Within DFT (r2SCAN), O on P's site at the In core of the 30° Shockley partial in InP (space group F-43m) (Burgers vector 1/6⟨112⟩, line along ⟨110⟩, glide plane (111), core structure: glide set, with its core atoms paired along the line, one defect per 16.7 Å of line) is found to have a shortest bond length of O at the dislocation core in the +1 charge state of 2.25 Å, a Loewdin partial charge of the oxygen atom at the dislocation core, for overall defect charge +1 of -0.72 e, a distance from the dislocation core center to the most stable site, q = +1 of 3.4 Å and an excess Voronoi volume, in the undecorated dislocation core, of the lowest-energy site for defect charge +1 of -0.6 %.
one iodine atom incorporated substitutionally on the silicon sublattice of tetragonal MoSi2 at 2.3 Å below the Mo/Si-terminated (110) surface was studied in r2SCAN+rVV10 on rescaled rev-vdW-DF2 geometries (remark: the same calculation in rev-vdW-DF2 missed its lab check on pure metals), where its substitution energy of I for Si (I referenced to gas-phase HI minus ½ H2, Si to solid Si) equals 4.49 eV and its segregation energy ΔE_seg referenced to a like site 4.5 Å beneath the surface (negative values favour this site) equals -0.39 eV.
An interstitial N atom in 1T-HfS2 (each chemical potential set to the energy per atom of the pure element) was studied in rev-vdW-DF2 with HSE06 band edges (remark: a lower state may be missing; not checked against measurements), where its defect formation energy E^f for a mid-gap Fermi level equals 1.02 eV and its thermodynamically stable charge state at EF = E_VBM + Eg/2 equals -1 e.
Within r2SCAN ΔSCF on r2SCAN+rVV10 geometries, a Cu atom (in C5H7CuO2; bonded to O, and to 3 Al of the surface) of the adsorbed product of the step Cu(acac)2 → Cu(acac)* + acac* on bare Al(111) (coverage 0.91 per nm²) (remark: its lab check passed, but had no case like this; its calibration, in a metal, may not carry over; the product may have lower forms; less sure for a transition metal in a compound) is found to have a Cu 2p3/2 binding energy (referenced to the Fermi level, calibrated to one measured line) of 933.02 eV.
The reaction Zr-O + CH3OH → Zr-OCH3 + H-O of one molecule with one Zr-O bond in a-ZrO2 (a single typical 2.13 Å bond between the attacked Zr (bound to 6 O) and the leaving O (bound to 3 Zr, angles to the bond 110° and 143°)) was studied in r2SCAN+rVV10 (remark: a learned potential made the glass; other bonds change too; the molecule splits at another bond first; the attacked bond doesn't fully break), where its ΔE_ZPE for the reaction (starting from the free gas and the empty glass) equals 0.16 eV.
gaseous BH3(NH3) (name: amminetrihydridoboron) was studied in binary-encounter-Bethe (BEB) theory on Hartree-Fock orbitals with an ωB97M-V threshold (remark: this method missed its lab check), where its peak electron-impact TICS equals 6.55 Å².
the reaction Cu(P(CH3)3)(acac)* → Cu(CH3C(O)CHC(CH2)O)(P(CH3)3)* + H* on Al-terminated θ-CuAl2(001) precovered with 1.6 acac per nm² (1.83 nm² cell, acac: acetylacetonate) was studied in rev-vdW-DF2 (remark: this method missed its lab check on clean surfaces' barriers; the surface itself rearranges; an adsorbed state may be short-lived; it may split as it lands), where its forward barrier Ea,fwd, referenced to the adsorbed reactant equals 1.67 eV.
Within hybrid DFT (HSE06), H-decorated O vacancy near the interface of amorphous ZrO2 on amorphous Al2O3 (0.6 Å from interface 1 on the amorphous ZrO2 side) (remark: one site in one model; the glass itself may hold the carrier; a nearby site is lower; a lower state of another sort isn't counted; this method missed its lab check) is found to have a +1/0 trap level above the valence band edge of amorphous ZrO2 of 4.49 eV.
non-polar orthorhombic (Pbcn) HfO2 with Se on 1.56% of the anion sites (supercell of Hf32O63Se, σij = 0 for all components) was studied in DFT-LDA (remark: not checked against measurements), where its total energy difference with respect to the polar Pca2_1 polymorph equals 97.6 meV per formula unit.
Within DLPNO-CCSD(T)/CBS//B3LYP-D4 plus ωB97M-V/SMD solvation, the H3O⁺ acid hydrolysis of the Si-H bond in SiH2(SiH3)-H in aqueous solution (Si cluster model) (reactants plus 3 explicit H2O, etchant conc. 1 M, direct non-adduct route) (remark: this method missed its lab check; probably too high, as the hydronium must stay beside the bond) is found to have an overall free-energy barrier ΔG‡ (25 °C, largest climb from the reactants or any earlier minimum) of 142.7 kJ/mol and a log10 of the Eyring rate constant per bond (s⁻¹) at 25 °C and 1 M etchant of -12.2.
A Zn atom (bonded to 5 O; 3.91 Å from the defect) at an O vacancy holding one H (charge -1; as H on metal; the missing O was bonded to 1 Ga and 3 Zn; nearest metals Ga at 1.7 Å, Zn at 1.9 Å, Zn at 2.1 Å, Zn at 2.3 Å and Ga at 3.5 Å) in amorphous oxide of Ga and Zn in the atomic ratio 1:2 was studied in HSE06 on r2SCAN geometries (remark: such values missed their lab check; a learned potential made the glass; metals trap two of the electrons, and in HSE06 such forms are almost never as stable as charge +1), where its electric quadrupole interaction constant C_Q(⁶⁷Zn) equals 22.7 MHz.
Ta replacing Hf in ordered Hf0.5Zr0.5O2 (space group Pc) (spin magnetic moments of 0 and 1 μB in charge states +1 and 0, respectively) was studied in DD-r2SCAN (remark: such values missed their lab check), where its vertical emission energy for radiative capture of an electron by the defect in charge state +1 equals 0.44 eV and its vertical photoionisation energy for electron release from charge state 0 equals 2.32 eV.